Computed values

GaSb3O6 (No. 36) by r2SCAN+rVV10 → E_form -1.48 eV/atom
Y2Co2Al (No. 71) by r2SCAN → E_form -0.27 eV/atom